DFT results

compound & case & theory & remark & O 1s binding energy shift in the initial-state approximation, relative to the O mean in the pristine film [eV] & defect-induced initial-state shift in the O 1s binding energy of the same atom [eV] \\
\hline
a-InGaZnO4 (low density, 5.53 g/cc) & O atom (bonded to 1 In, 1 Ga and 1 Zn; 3.46 Å from the defect) at an O vacancy (charge +2; the missing O was bonded to 1 In, 2 Ga and 1 Zn; nearest metals Ga at 2.1 Å, Ga at 2.2 Å, In at 2.5 Å, Zn at 2.8 Å and Ga at 3.7 Å) & r2SCAN & not checked against measurements; a learned potential made the glass; without the cell's charged background, about 0.2 eV higher per unit of positive charge; with the core hole its sign may differ & 0.16 & 0.09 \\